Y₆RhGa₂ in #189 by r2SCAN -> width of hyperbolic range 0.00 eV, mean interband ε2 from 800 to 2500 nm 45
CrB-type YCo in Cmcm by r2SCAN (remark: metallic, and in good metals electrons carry most of the heat) -> bulk over shear modulus 2.27, longitudinal sound speed 4.33 km/s, transverse sound speed 2.28 km/s, mean sound speed 2.55 km/s, Debye temperature 276 K, minimum lattice thermal conductivity 0.65 W/(m K)
elemental boron in #134 by r2SCAN -> plasma frequency 2.94 eV, rms Fermi velocity 3.11 ×10⁵ m/s, resistivity times mean free path 19.9 ×10⁻¹⁶ Ω m², lowest plasma frequency 2.36 eV, highest plasma frequency 3.84 eV, resistivity times mean free path along best axis 13.7 ×10⁻¹⁶ Ω m²
YNi₅Ge₂ in #71 by r2SCAN -> permittivity at 633 nm (ε1) -7.4, permittivity at 633 nm (ε2) 16